Computed values

ordered W₀.₇₅Mo₀.₂₅Ge₀.₇₅Si₁.₂₅ in Cm (+1.6% uniaxial strain along [001]) was studied in GGA-PBE, where its d_max from W to its first coordination shell equals 2.781 Å and its average transverse strain equals -0.217 %.